Computed values

We ran optB86b-vdW on r2SCAN geometries on vacancy-mediated migration of Fe in ScAl in Pm-3m, No. 221 (on Al's site, paired with a vacancy of Al) (remark: not checked against measurements) and found that its vacancy–solute binding energy, positive for attraction is 0.12 eV. When vacancy-mediated migration of Ge in Ru2Al3 in I4/mmm, No. 139 (starting from Ge on Ru's site and a vacancy of Ru, whose lowest pair has Ge moved to Al's site) is calculated with DFT (r2SCAN) (remark: not checked against measurements; the host rearranges differently round the pair and the lone vacancy), the vacancy–solute binding energy, positive for attraction is 0.73 eV. We ran DFT (r2SCAN) on vacancy-mediated migration of Ru in purple plague (AuAl2) in Fm-3m, No. 225 (on Al's site, paired with a vacancy of Al) (remark: not checked against measurements) and found that its vacancy–solute binding energy, positive for attraction is 1.71 eV. We ran RPBE on r2SCAN geometries on Bi migration by the vacancy mechanism in MoC in P-6m2 (on C's site, paired with a vacancy of C) (remark: not checked against measurements) and found that its vacancy–solute binding energy, positive for attraction is 0.46 eV. When Mg migration by the vacancy mechanism in IrO2 in P42/mnm (on Ir's site, paired with a vacancy of Ir) is calculated with DFT (r2SCAN) (remark: not checked against measurements; a structure wasn't relaxed in its final electronic state), the vacancy–solute binding energy, positive for attraction is 0.02 eV. We ran RPBE on r2SCAN geometries on vacancy-mediated migration of Mg in platinum dialuminide (PtAl2) in Fm-3m, No. 225 (on Al's site, paired with a vacancy of Al) (remark: not checked against measurements) and found that its vacancy–solute binding energy, positive for attraction is 0.08 eV. We ran RPBE on r2SCAN geometries on vacancy-mediated migration of Ir in nickel disilicide (NiSi2) in Fm-3m, No. 225 (on Ni's site, paired with a vacancy of Ni) (remark: not checked against measurements) and found that its vacancy–solute binding energy, positive for attraction is 0.00 eV. When vacancy-mediated migration of Sn in nickel monoaluminide (NiAl) in Pm-3m, No. 221 (starting from Sn on Ni's site and a vacancy of Ni, whose lowest pair has Sn moved to Al's site) is calculated with RPBE on r2SCAN geometries (remark: not checked against measurements; the host rearranges differently round the pair and the lone vacancy), the vacancy–solute binding energy, positive for attraction is 0.59 eV. When vacancy-mediated migration of In in niobium carbide (NbC) in Fm-3m, No. 225 (on Nb's site, paired with a vacancy of Nb) is calculated with DFT (r2SCAN) (remark: not checked against measurements), the vacancy–solute binding energy, positive for attraction is -0.10 eV. When Sb migration by the vacancy mechanism in Ti5Si3 in P63/mcm (starting from Sb on Ti's site and a vacancy of Ti, whose lowest pair has Sb moved to Si's site) is calculated with RPBE on r2SCAN geometries (remark: not checked against measurements; the host rearranges differently round the pair and the lone vacancy), the vacancy–solute binding energy, positive for attraction is 0.40 eV. When vacancy-mediated migration of Ca in dinickel silicide (Ni2Si) in Pnma, No. 62 (on Ni's site, paired with a vacancy of Ni, axes b < a < c) is calculated with PBEsol on r2SCAN geometries (remark: not checked against measurements), the vacancy–solute binding energy, positive for attraction is 0.52 eV. We ran PBEsol on r2SCAN geometries on vacancy-mediated migration of Fe in tantalum diboride (TaB2) in P6/mmm, No. 191 (on Ta's site, paired with a vacancy of Ta) (remark: not checked against measurements) and found that its vacancy–solute binding energy, positive for attraction is -0.08 eV. When vacancy-mediated migration of Pd in tantalum hemicarbide (Ta2C) in P-3m1, No. 164 (on Ta's site, paired with a vacancy of Ta) is calculated with PBEsol on r2SCAN geometries (remark: not checked against measurements), the vacancy–solute binding energy, positive for attraction is 0.75 eV. We ran PBEsol on r2SCAN geometries on vacancy-mediated migration of Os in trinickel silicide (Ni3Si) in Pm-3m, No. 221 (on Ni's site, paired with a vacancy of Ni) (remark: not checked against measurements) and found that its vacancy–solute binding energy, positive for attraction is 0.19 eV. We ran PBEsol on r2SCAN geometries on vacancy-mediated migration of Ru in titanium (Ti) in P63/mmc, No. 194 (on Ti's site, paired with a vacancy of Ti) (remark: not checked against measurements) and found that its vacancy–solute binding energy, positive for attraction is 0.27 eV. When vacancy-mediated migration of Ir in tantalum nitride (TaN) in P-6m2, No. 187 (on Ta's site, paired with a vacancy of Ta) is calculated with optB86b-vdW on r2SCAN geometries (remark: not checked against measurements; may not be converged with the cell's size), the vacancy–solute binding energy, positive for attraction is 1.79 eV. When vacancy-mediated migration of Be in palladium silicide (Pd2Si) in P-62m, No. 189 (on Pd's site, paired with a vacancy of Pd) is calculated with DFT (r2SCAN) (remark: not checked against measurements), the vacancy–solute binding energy, positive for attraction is 0.04 eV. We ran DFT (r2SCAN) on vacancy-mediated migration of Co in hafnium diboride (HfB2) in P6/mmm, No. 191 (on Hf's site, paired with a vacancy of Hf) (remark: not checked against measurements; may not be converged with the cell's size) and found that its vacancy–solute binding energy, positive for attraction is -0.06 eV. When Fe migration by the vacancy mechanism in Ti2AlN in P63/mmc (on Al's site, paired with a vacancy of Al) is calculated with optB86b-vdW on r2SCAN geometries (remark: not checked against measurements), the vacancy–solute binding energy, positive for attraction is -0.05 eV. When vacancy-mediated migration of La in zirconium diboride (ZrB2) in P6/mmm, No. 191 (on Zr's site, paired with a vacancy of Zr) is calculated with PBEsol on r2SCAN geometries (remark: not checked against measurements; may not be converged with the cell's size), the vacancy–solute binding energy, positive for attraction is 0.02 eV. When Ir migration by the vacancy mechanism in Ta2AlC in P63/mmc (on Al's site, paired with a vacancy of Al) is calculated with DFT (r2SCAN) (remark: not checked against measurements), the vacancy–solute binding energy, positive for attraction is -0.04 eV. When Li migration by the vacancy mechanism in RuTi in Pm-3m (on Ti's site, paired with a vacancy of Ti) is calculated with DFT (r2SCAN) (remark: not checked against measurements; may not be converged with the cell's size), the vacancy–solute binding energy, positive for attraction is -0.36 eV. When vacancy-mediated migration of Ca in rhenium (Re) in P63/mmc, No. 194 (on Re's site, paired with a vacancy of Re) is calculated with RPBE on r2SCAN geometries (remark: not checked against measurements; may not be converged with the cell's size), the vacancy–solute binding energy, positive for attraction is 1.06 eV. When Mn migration by the vacancy mechanism in Mo2C in Pbcn (on Mo's site, paired with a vacancy of Mo, axes a < c < b) is calculated with RPBE on r2SCAN geometries (remark: not checked against measurements), the vacancy–solute binding energy, positive for attraction is 0.18 eV. We ran PBEsol on r2SCAN geometries on vacancy-mediated migration of Rh in IrAl in Pm-3m, No. 221 (on Al's site, paired with a vacancy of Al) (remark: not checked against measurements; may not be converged with the cell's size) and found that its vacancy–solute binding energy, positive for attraction is -0.18 eV.